{"compound": "ordered Zr0.5Ti0.5PtSe2Te2", "system": "two-dimensional structure", "method": "DFT (r2SCAN)", "remark": "doubtful", "electron affinity [eV]": 4.58}
{"compound": "SnSe2", "system": "two-dimensional structure", "method": "r2SCAN+rVV10", "electron affinity [eV]": 5.35}
{"compound": "BiSbSe3", "system": "neutral selenium vacancy (V_Se) (next to 2 Bi and 1 Sb) in a sheet, cell size N_atoms = 20", "method": "DFT-LDA", "electron affinity [eV]": 5.00}
{"compound": "ordered PbS0.5Se0.5", "space_group": "P4mm", "system": "(110)-oriented surface, 12.3 Å thick", "method": "DFT-LDA", "electron affinity [eV]": 3.78}
{"compound": "ordered Hg0.5Zn0.5F2", "space_group": "Cmmm", "system": "(100)-oriented surface, 14.0 Å thick", "method": "PBEsol+D3(BJ)", "electron affinity [eV]": 6.03}
{"compound": "ordered Si0.5Ge0.25Sn0.25", "space_group": "P3m1", "system": "(11-20)-oriented surface, slab thickness 4.1 Å, H-passivated", "method": "DFT (PBEsol)", "electron affinity [eV]": 3.02}
{"compound": "LaSbTe", "space_group": "P4/nmm", "system": "(100)-oriented surface, 4.4 Å thick", "method": "DFT (PBEsol)", "electron affinity [eV]": 4.83}
{"compound": "α′-Ga2S3", "space_group": "Cc", "system": "(010)-oriented surface, 9.6 Å thick", "method": "DFT (PBEsol)", "electron affinity [eV]": 4.31}